Calculated properties

[LAK on r2SCAN geometries] a-InGaZnO4 model prepared by cooling at 270 K/ps, O atom (bonded to 2 Ga and 1 Zn; 2.79 Å from the defect) at interstitial H (charge -1; as H on metal; nearest metals Ga at 1.6 Å, Ga at 2.3 Å, In at 2.5 Å, Ga at 3.0 Å and Ga at 3.2 Å) (remark: such values missed their lab check; a learned potential made the glass; usually not the lowest form at this charge): ¹⁷O quadrupole coupling constant (C_Q) = 5.12 MHz